First-principles data

LaYPd4Sn2 in P-6m2 / PBEsol + spin-orbit coupling / Tc assuming an effective Coulomb repulsion μ* of 0.10: 0.51 K / Tc assuming an effective Coulomb repulsion μ* of 0.16: 0.00 K
InSnSb in P3m1 / PBEsol + spin-orbit coupling / Tc assuming an effective Coulomb repulsion μ* of 0.10: 2.4 K / Tc assuming an effective Coulomb repulsion μ* of 0.16: 1.2 K
Mg2RhAu in P4/mmm / PBEsol + spin-orbit coupling / Tc assuming an effective Coulomb repulsion μ* of 0.10: 0.00 K / Tc assuming an effective Coulomb repulsion μ* of 0.16: 0.00 K
LaRhIn5 in P4/mmm / r2SCAN meta-GGA / Tc assuming an effective Coulomb repulsion μ* of 0.10: 0.00 K / Tc assuming an effective Coulomb repulsion μ* of 0.16: 0.00 K
La2Ru3RhGe4 in P-4m2 / r2SCAN meta-GGA / Tc assuming an effective Coulomb repulsion μ* of 0.10: 0.00 K / Tc assuming an effective Coulomb repulsion μ* of 0.16: 0.00 K
YPtSn in P-62m / r2SCAN meta-GGA / Tc assuming an effective Coulomb repulsion μ* of 0.10: 0.00 K / Tc assuming an effective Coulomb repulsion μ* of 0.16: 0.00 K
Pd3Se2 in R32 / r2SCAN meta-GGA / Tc assuming an effective Coulomb repulsion μ* of 0.10: 0.00 K / Tc assuming an effective Coulomb repulsion μ* of 0.16: 0.00 K
VWMo2 in Fm-3m / PBEsol + spin-orbit coupling / Tc assuming an effective Coulomb repulsion μ* of 0.10: 0.00 K / Tc assuming an effective Coulomb repulsion μ* of 0.16: 0.00 K
YNiGe3 in Cmmm / r2SCAN meta-GGA / Tc assuming an effective Coulomb repulsion μ* of 0.10: 0.90 K / Tc assuming an effective Coulomb repulsion μ* of 0.16: 0.17 K
LuNi2B2C in I4/mmm / r2SCAN meta-GGA / Tc assuming an effective Coulomb repulsion μ* of 0.10: 23 K / Tc assuming an effective Coulomb repulsion μ* of 0.16: 16 K
FeB-type ThSi / r2SCAN meta-GGA / Tc assuming an effective Coulomb repulsion μ* of 0.10: 1.4 K / Tc assuming an effective Coulomb repulsion μ* of 0.16: 0.37 K
Nb3AsTe3 in P63/m / r2SCAN meta-GGA / Tc assuming an effective Coulomb repulsion μ* of 0.10: 0.00 K / Tc assuming an effective Coulomb repulsion μ* of 0.16: 0.00 K